Formula  Symmetry  Theory  Lowest optical phonon at the zone centre (negative if imaginary) [cm⁻¹]
Mn4ZnGaC2  P-6m2  MACE-MPA-0 (machine-learned potential)  75.44